{"compound": "[Au(C2O4)(H2O)2]⁺(aq) + C2O4²⁻(aq) ⇌ [Au(C2O4)2]⁻(aq) + 2 H2O", "system": "ligand, in any protonation state: oxalate", "method": "ωB97M-V/SMD//B3LYP-D4 with 12 explicit outer waters", "remark": "this method missed its lab check; the method's mean absolute error on like measurements is 2.5 log units", "log stability constant (log₁₀ K) at 25 °C": 8.8, "ΔG° of reaction at 25 °C [kJ mol⁻¹]": -50.0}
{"compound": "[Ba(H2O)9]²⁺ + NO3⁻ = [Ba(NO3)(H2O)8]⁺ + H2O (aqueous)", "system": "ligand, in any protonation state: nitrate", "method": "LC-ωPBE-D3(BJ)/SMD//B3LYP-D4 with no outer waters", "remark": "the same calculation in ωB97M-V/SMD missed its lab check; the method's mean absolute error on like measurements is 10.4 log units", "log stability constant (log₁₀ K) at 25 °C": 0.3}